{"compound": "ScZrPd4Ga2", "space_group": "P-6m2", "system": "neutral Sc-on-Zr antisite, 32-atom cell", "method": "r2SCAN+SOC", "density of states within about 0.4 eV of the Fermi level [states/eV per atom]": 0.542}
{"compound": "Hf8FeCoZn2", "space_group": "I4/mmm", "method": "DFT (r2SCAN)", "volume [Å³/atom]": 18.6}
{"compound": "MgY2", "space_group": "P4/mmm", "method": "DFT (r2SCAN)", "volume [Å³/atom]": 29.8}
{"compound": "cubic Mg2Ge", "system": "Bi incorporated on the Mg sublattice (Bi_Mg), 1/32 substitution", "method": "DFT-PBEsol", "calculated gap between filled and empty levels [eV]": 0.000}
{"compound": "Y4In2O", "space_group": "P21/m", "system": "C incorporated on the O sublattice (C_O), 1/4 substitution", "method": "DFT (r2SCAN)", "density of states within about 0.4 eV of the Fermi level [states/eV per atom]": 0.611}
{"compound": "BaPdS2", "space_group": "Cmcm", "system": "(110) surface, 11.3 Å film", "method": "DFT (LDA)", "ionization potential [eV]": 3.63}
{"compound": "(100) MgNi6In5 surface", "space_group": "C2/m", "system": "6.5 Å thick film", "method": "hybrid DFT (HSE06)", "calculated band gap [eV]": 0.00}
{"compound": "BaGd2O4", "space_group": "Fd-3m", "system": "neutral Ba vacancy, 28-atom cell, from the pure elements", "method": "DFT-PBEsol", "formation energy [eV]": 8.05}